{"formula": "LiSi2B", "sg": "P42/nmc", "case": "(001) surface, ending in Li over Si", "xc": "r²SCAN", "shift of the outer Li atoms toward the vacuum, relative to the slab midplane [Å]": 0.08}
{"formula": "CuAlₓSc₁₋ₓO₂ (x = 0.367)", "sg": "R3̄m, #166", "case": "substitutionally disordered alloy", "xc": "HSE", "calculated E_gap with SO coupling [eV]": 3.53, "calculated direct band gap [eV]": 3.65, "calculated bowing constant of the band gap [eV]": 0.80}
{"formula": "zinc blende aluminum monophosphide", "sg": "F4̄3m, #216", "case": "P vacancy", "xc": "r2SCAN with HSE06 band edges", "charge-state transition level (−/0) referenced to the VBM [eV]": 1.93, "charge-state transition level (−/0) under the CBM [eV]": 0.36}
{"formula": "spinel tritin tetranitride", "sg": "Fd3̄m, #227", "case": "antisite Sn on the N sublattice", "xc": "r2SCAN with HSE06 band edges", "charge-state transition level (2+/3+) referenced to the VBM [eV]": 1.57, "charge-state transition level (2+/3+) under the CBM [eV]": 0.07, "charge-state transition level (+/2+) referenced to the VBM [eV]": 1.60, "charge-state transition level (+/2+) under the CBM [eV]": 0.03, "charge-state transition level (0/+) under the CBM [eV]": 0.01}
{"formula": "triclinic AgSbI", "sg": "P1̄, #2", "xc": "r2SCAN+rVV10", "heat of formation [eV per atom]": -0.12}
{"formula": "Sr3WN4", "sg": "Pmn21", "case": "C on N's site, site 4b at 0.2 0.69 0.55", "xc": "r2SCAN with HSE06 band edges", "remark": "further charges may be stable", "number of unpaired spins in charge state +3": 0.00, "number of unpaired spins in charge state 0": 1, "number of unpaired spins in charge state -1": 0.00}
{"formula": "hexagonal In₃PO₄", "sg": "P6₃, #173", "case": "interstitial H atom", "xc": "r2SCAN with HSE06 band edges", "zero-phonon line for hole capture in charge state 0 [eV]": 0.64, "E_rel (h⁺ capture at q = 0) [eV]": 0.72}
{"formula": "hexagonal BaIn₂P₂ (101̄1) surface", "sg": "P6₃/mmc, #194", "case": "top layer a half-occupied layer of BaIn₂, then In, from the bulk band edges", "xc": "HSE", "valence band maximum below the vacuum level [eV]": 2.47}